First-principles data

amorphous SiO₂ surface with an OH density of 4.1 nm⁻², dicarbonyl(cyclopentadienyl)(ethyl)ruthenium adsorbed on a full inhibitor layer of (dimethylamino)trimethylsilane (bound by SiMe3(NMe2) + H* → SiC3H9* + C2H7N; 2.8 per nm²), cell footprint 1.45 nm², gas pressure set to 10 Pa; transition-state theory on optB88-vdW//r2SCAN+rVV10 (remark: not checked against measurements; one patch of a glass that a learned potential made; the slab has a lower form; with estimated vibrations); log10 of the equilibrium fractional coverage by the intact molecule at 250 °C, ignoring reactions -6.8
amorphous HfO₂ surface with an OH density of 6.7 nm⁻², (cyclopentadienyl)tris(dimethylamido)hafnium adsorbed on a full inhibitor layer of bis(dimethylamino)dimethylsilane (bound by SiMe2(NMe2)2 + H* → SiC4H12N* + C2H7N; 1.7 per nm²), less one molecule per cell,, cell footprint 1.19 nm², gas pressure set to 10 Pa; transition-state theory on rev-vdW-DF2//r2SCAN+rVV10 (remark: not checked against measurements; one patch of a glass that a learned potential made; with estimated vibrations); log10 of the equilibrium fractional coverage by the intact molecule at 250 °C, ignoring reactions -4.1
clean silicon (100) surface with p(2×2) ordering of buckled dimers, GeCl4 adsorbed, cell footprint 1.18 nm², gas pressure set to 10 Pa; transition-state theory on HSE06-D3(BJ)//r2SCAN+rVV10 (remark: not checked against measurements; a lower, reacted state exists); log10 of the equilibrium fractional coverage by the intact molecule at 250 °C, ignoring reactions -6.3
bare Ru(0001), tetrakis(dimethylamido)hafnium adsorbed, 1.01 nm² cell, gas at 10 Pa; transition-state theory on optB88-vdW//r2SCAN+rVV10 (remark: not checked against measurements; crowded by its periodic images); log10 of the equilibrium fractional coverage by the intact molecule at 250 °C, ignoring reactions 0.0
amorphous Ta₂O₅ surface with an OH density of 4.7 nm⁻², MoCl5 adsorbed on a full inhibitor layer of bis(dimethylamino)dimethylsilane (bound by SiMe2(NMe2)2 + H* → SiC4H12N* + C2H7N; 3.1 per nm²), less one molecule per cell,, cell footprint 1.27 nm², gas pressure set to 10 Pa; transition-state theory on optB88-vdW//r2SCAN+rVV10 (remark: not checked against measurements; one patch of a glass that a learned potential made; the adsorbed precursor is ionized, so this holds only at about one per cell; the slab has a lower form; with estimated vibrations); log10 of the equilibrium fractional coverage by the intact molecule at 400 °C, ignoring reactions -5.4
AlN(0001) slab in which three of every four top aluminum atoms carry NH₂ and the fourth carries NH₃, (benzene)(1,3-cyclohexadiene)ruthenium adsorbed, cell footprint 1.00 nm², gas pressure set to 10 Pa; transition-state theory on HSE06-D3(BJ)//r2SCAN+rVV10 (remark: not checked against measurements; the polar slab has an unscreened field); log10 of the equilibrium fractional coverage by the intact molecule at 250 °C, ignoring reactions -7.7
a-Si₃N₄ with an areal density of 4.3 per nm² for NH₂ and 4.3 per nm² for NH, methanesulfonic acid adsorbed, cell footprint 1.16 nm², gas pressure set to 10 Pa; transition-state theory on ωB97M-V//r2SCAN+rVV10 (remark: not checked against measurements; one patch of a glass that a learned potential made; the slab has a lower form); log10 of the equilibrium fractional coverage by the intact molecule at 250 °C, ignoring reactions -3.6
W(110) (clean surface), HfCl4 adsorbed on a full inhibitor layer of butanethiol (bound by BuSH → C4H9* + S* + ½ H2; 2.7 per nm²), less one molecule per cell,, cell footprint 1.48 nm², gas pressure set to 10 Pa; transition-state theory on r2SCAN+rVV10 (remark: not checked against measurements; with estimated vibrations); log10 of the equilibrium fractional coverage by the intact molecule at 250 °C, ignoring reactions 0.0
bare Mo(110), hexamethyldisilazane adsorbed, 1.12 nm² cell, gas at 10 Pa; transition-state theory on rev-vdW-DF2//r2SCAN+rVV10 (remark: this method missed its lab check on desorption); log10 of the equilibrium fractional coverage by the intact molecule at 250 °C, ignoring reactions -7.1
Cu(111) (clean surface), trimethoxy(phenyl)silane adsorbed, cell footprint 1.48 nm², gas pressure set to 10 Pa; transition-state theory on optB88-vdW//r2SCAN+rVV10 (remark: not checked against measurements); log10 of the equilibrium fractional coverage by the intact molecule at 250 °C, ignoring reactions -6.9
hydroxylated m-ZrO₂(1̄11) with 4.5 bridging OH/nm², bis(ethylcyclopentadienyl)ruthenium adsorbed on a full inhibitor layer of butanal (bound by butanal + H* → C4H9O*; 3.0 per nm²), cell footprint 1.33 nm², gas pressure set to 10 Pa; transition-state theory on HSE06-D3(BJ)//r2SCAN+rVV10 (remark: not checked against measurements; with estimated vibrations); log10 of the equilibrium fractional coverage by the intact molecule at 250 °C, ignoring reactions -7.9
Cu₂O(100) with 5.6 bridging OH/nm² (model of native copper oxide), tetrakis(dimethylamido)hafnium adsorbed on a full inhibitor layer of bis(dimethylamino)dimethylsilane (bound by SiMe2(NMe2)2 + H* → SiC4H12N* + C2H7N; 1.4 per nm²), less one molecule per cell,, cell footprint 1.43 nm², gas pressure set to 10 Pa; transition-state theory on HSE06-D3(BJ)//r2SCAN+rVV10 (remark: not checked against measurements; with estimated vibrations); log10 of the equilibrium fractional coverage by the intact molecule at 250 °C, ignoring reactions -3.5